DFT results

Calculations on B_i at the Si-terminated core of the 90° Shockley partial of a basal-plane dislocation in silicon carbide in P63mc (4H polytype, Burgers vector 1/3⟨1-100⟩, line along ⟨11-20⟩, glide plane (0001), core structure: glide set, with the double-period reconstruction, one defect per 12.3 Å of line) with HSE06 on r2SCAN geometries (remark: not checked against measurements) yield a most stable charge state at the dislocation core with the Fermi level at mid-gap of 1 e, a most stable charge state in the bulk with the Fermi level at mid-gap of 1 e, a (+1/0) transition level above the bulk valence band maximum for the defect at the dislocation core of 1.73 eV, a (0/-1) transition level above the bulk valence band maximum for the defect at the dislocation core of 2.58 eV, a (-1/-3) transition level above the bulk valence band maximum for the defect at the dislocation core of 2.86 eV and a (+3/+2) transition level above the bulk valence band maximum for the defect in bulk material of 1.02 eV.

Calculations on substitutional I on the Si site 2.3 Å below the Mo/Si-terminated (110) surface of tetragonal MoSi2 with BEEF-vdW on rescaled rev-vdW-DF2 geometries (remark: the same calculation in rev-vdW-DF2 missed its lab check on pure metals) yield an incorporation energy of I in place of Si (I supplied by gaseous HI minus ½ H2, displaced atom going to crystalline Si) of 4.40 eV and an E_seg (vs. equivalent site 4.5 Å deep, negative when this site is preferred) of -0.38 eV.

With LAK on r2SCAN geometries, we obtain for an In atom (with a share of the trapped electrons; neighbours O at 2.12, 2.21 and 2.28 Å; nearest metal In at 3.28 Å; 3.05 Å from the defect) at an O vacancy holding one H (charge -1; as H on metal; the missing O was bonded to 2 In and 1 Ga; nearest metals Ga at 1.9 Å, In at 2.2 Å, In at 2.3 Å, In at 3.0 Å and In at 3.6 Å) in amorphous ternary oxide containing indium and gallium in a mole ratio of 2 to 1 (remark: such values missed their lab check, which had only other elements; a learned potential made the glass; it may ionize in a larger cell; metals trap two of the electrons, and in HSE06 such forms are almost never as stable as charge +1; includes a lasting rearrangement of the glass) a ¹¹⁵In nuclear quadrupole coupling constant (C_Q) of -295 MHz and a ηQ of 0.79.

Calculations on the Ag-S complex formed by replacing two Cu atoms with one Ag and one S in copper in Fm-3m (108-site cell, d_pair = 4.38 Å, site-to-site distance 4.37 Å, 2 host neighbors in common) with DFT-r2SCAN (remark: this method missed its lab check on indium's pairs in Cu and Ag) yield a binding energy (positive for attraction) of 0.001 eV.

Calculations on fluorine incorporated on the tellurium sublattice in BiSbTe3 in P2/m (ordered-alloy host, Wyckoff position 1e, coordinated by 2 Sb and 4 Bi (mean bond length 3.23 Å)) with DFT-HSE06 yield a nearest-neighbour F–Bi distance, charge state +1 of 2.43 Å, a distance of the F atom from the lattice site, charge +1 of 1.10 Å, a nearest-neighbour F–Bi distance, charge state -1 of 2.50 Å and a distance of the F atom from the lattice site, charge -1 of 1.30 Å.

With DFT-r2SCAN, we obtain for Mg on Al's site next to Si on Al's site in θ-Al2O3 in C2/m (charge 0, C1 symmetry, local vibrational mode: the only one, mainly a stretch of O-Si) (remark: its lab check passed, but had no case like this; may lie within the host's longitudinal optical band) a harmonic vibrational frequency shift on substituting ³⁰Si for the defect's ²⁸Si of -11.3 1/cm and a change in harmonic vibrational frequency on ¹⁸O labelling of one ¹⁶O lying 1.61 Å from the Si of the defect of -25.5 1/cm.

Calculations on a Ga atom (neighbours O at 1.83, 1.85 and 1.87 Å; H at 1.52 Å; nearest metal Ga at 2.83 Å; 1.52 Å from the defect) at an O vacancy holding two H (charge 0; as two H on metals; the missing O was bonded to 3 Ga; nearest metals Ga at 1.9 Å, Ga at 1.9 Å, Ga at 2.1 Å, Ga at 3.1 Å and Ga at 3.6 Å) in amorphous ternary oxide containing indium and gallium in a mole ratio of 1 to 5 with DFT-r2SCAN (remark: not checked against measurements; a learned potential made the glass; with the core hole its sign may differ) yield an initial-state contribution to the Ga 1s binding energy shift from the average over Ga atoms in the defect-free film of -0.34 eV and a ΔEB(Ga 1s, initial state) with respect to the same site in the defect-free cell of -0.38 eV.

Calculations on V_In near the interface of coherently strained In0.5Ga0.5As on InP(001) (3.7 Å into the InP from interface 1, at a site bonded to 4 P, Fermi level at the VBM of In0.5Ga0.5As, against tetragonal In) with DFT-r2SCAN (remark: one site in one model; the defect moves or rebonds away from this site; not checked against measurements) yield a ΔHf (q = +1) of 3.30 eV and a ΔHf (q = 0) of 3.75 eV.

Calculations on a Ga atom (bonded to 4 O; 3.15 Å from the defect) at interstitial H (charge -1; as H on metal; nearest metals Zn at 1.6 Å, Zn at 1.8 Å, Zn at 2.7 Å, Zn at 3.0 Å and Ga at 3.1 Å) in a-InGaZnO (In:Ga:Zn = 1:1:4) with DFT-r2SCAN (remark: such values missed their lab check; a learned potential made the glass; usually not the lowest form at this charge) yield a ⁷¹Ga QCC (C_Q) of -10.7 MHz and a ηQ of 0.81.

With HSE06 on r2SCAN geometries, we obtain for an O atom (bonded to 4 In; 1.97 Å from the defect) at an O vacancy holding one H (charge +1; as H on metal; the missing O was bonded to 3 In and 1 Zn; nearest metals In at 1.8 Å, In at 2.0 Å, Zn at 2.2 Å, In at 2.4 Å and In at 3.4 Å) in amorphous ternary oxide containing indium and zinc in a mole ratio of 5 to 1 (remark: such values missed their lab check; a learned potential made the glass; includes a lasting rearrangement of the glass) a NQCC C_Q for ¹⁷O of 2.62 MHz.

With r2SCAN+rVV10, we obtain for the etch step *InF3 + *O + HF(g) + H2O(g) → *InF3-F + *O-H + H2O(g) (HF splitting its H-F bond over InF3 and O, with H2O as the proton's relay) on bixbyite In2O3(111) fluorinated to 10.1 F nm⁻² (at a site with one In that starts bonded to O at 2.09, O at 2.17, O at 2.29, F at 2.11, F at 2.16 and F at 2.24 Å, 1.78 nm² cell) (remark: not checked against measurements; a surface atom is also pulled from its site; the surface has many forms, and lower ones may exist) a reaction energy from separated reactants to separated products of -0.32 eV, an energy change on forming the adsorbed products from the separated reactants of -1.41 eV and a desorption energy of the gas-phase product of 1.09 eV.

With harmonic transition-state theory on RPBE//rev-vdW-DF2, we obtain for SiH3CH3(a) → CH3(a) + SiH3(a) on Si-terminated CoSi2(111) with 3.6 adsorbed CO per nm² (slab area 1.12 × 10⁻¹⁴ cm² per cell) a 300 °C reverse rate constant per site at unit coverages, log10(k/s⁻¹) of -6.5 and a log10 γ (reaction probability per gas-phase collision with the surface, no blocking by the layer, 300 °C) of -24.1.